First-principles data

K₄OBr₂ [I4/mmm], uniaxial strain ε = +1% along [110]
functional: HSE06@PBE
theoretical min. direct gap: 2.482 eV

C₃H₆N₈O₆ [P1̄], P = 1 GPa
functional: HSE06+D3(BJ)
theoretical min. direct gap: 3.258 eV